Simulation summary

Compound, Case, Functional, Remark, Molecular adsorption energy (negative if bound) [eV]
"SiOCH model surface of methylated a-SiO2 (2.8 Si-CH3/nm², 1.4 OH/nm²)", "WF6 adsorbed, simulation cell cross-section 1.45 nm²", HSE06-D3(BJ)//r2SCAN+rVV10, not checked against measurements; one patch of a glass that a learned potential made; the slab may have a lower form, -0.57
a-TiO2 slab with 4.1 surface OH per nm², "MoCl5 adsorbed on a full inhibitor layer of 3-hexyne (bound by hexyne + H* → C6H11*; 2.7 per nm²), less one molecule per cell,, simulation cell cross-section 1.46 nm²", rev-vdW-DF2//r2SCAN+rVV10, not checked against measurements; one patch of a glass that a learned potential made, -1.16
a-HfO2 slab with 6.7 surface OH per nm², "tetrakis(tert-butoxo)hafnium adsorbed on a full inhibitor layer of acetic acid (bound by AcOH + OH* → C2H3O2* + H2O; 6.7 per nm²), simulation cell cross-section 1.19 nm²", optB88-vdW//r2SCAN+rVV10, not checked against measurements; crowded by its periodic images; one patch of a glass that a learned potential made, -1.60
"W (110), bare", "MoOF4 adsorbed on a full inhibitor layer of acetylacetone (enol) (bound by Hacac → C5H7O2* + ½ H2; 2.7 per nm²), simulation cell cross-section 1.48 nm²", r2SCAN+rVV10, "not checked against measurements; the adsorbed precursor is ionized, so this holds only at about one per cell", -1.15
bare TiN(100), "1,3-dimethylimidazol-2-ylidene adsorbed, 1.16 nm² cell", optB88-vdW//r2SCAN+rVV10, not checked against measurements, -1.52
non-crystalline Si3N4 with 4.3 surface NH2 and 4.3 surface NH per square nanometer, "H2O adsorbed on a full inhibitor layer of HCOOH (bound by HCOOH + NH2* → CHO2* + NH3; 4.3 per nm²), simulation cell cross-section 1.16 nm²", ωB97M-V//r2SCAN+rVV10, r2SCAN+rVV10 missed its lab check on layers' densities and losses; one patch of a glass that a learned potential made; the slab has a lower form, -0.54
"Ru (0001), bare", "(cyclopentadienyl)tris(dimethylamido)hafnium adsorbed on a full inhibitor layer of benzaldehyde (bound by benzaldehyde → C7H5O* + ½ H2; 2.5 per nm²), simulation cell cross-section 1.57 nm²", optB88-vdW//r2SCAN+rVV10, not checked against measurements, -1.18
"Mo (110), bare", "benzaldehyde adsorbed, simulation cell cross-section 1.12 nm²", rev-vdW-DF2//r2SCAN+rVV10, this method missed its lab check on desorption, -4.22
"Cu (111), bare", "bis(cyclopentadienyl)ruthenium adsorbed on a full inhibitor layer of butylphosphonic acid (bound by BuPO3H2 → PC4H10O3* + ½ H2; 5.4 per nm²), less one molecule per cell,, simulation cell cross-section 1.48 nm²", optB88-vdW//r2SCAN+rVV10, not checked against measurements; the reference layer relaxed to a lower form, -0.63
"amorphous Al2O3 with 7.2 OH per nm², carrying the product of Ru(dmbd)(CO)3 → Ru(dmbd)(CO)2* + CO", "H2 adsorbed, 1.11 nm² cell", ωB97M-V//r2SCAN+rVV10, not checked against measurements; one patch of a glass that a learned potential made; the slab has a lower form, -0.12
"NiAl (110), bare", "tetrakis(dimethylamido)hafnium adsorbed, simulation cell cross-section 0.92 nm²", optB88-vdW//r2SCAN+rVV10, not checked against measurements; crowded by its periodic images, -2.37
dimerized Si(100)-(2×1) surface saturated with one Cl atom per dimer atom, "tricarbonyl(2,3-dimethylbutadiene)ruthenium adsorbed, simulation cell cross-section 1.18 nm²", optB88-vdW//r2SCAN+rVV10, not checked against measurements, -0.69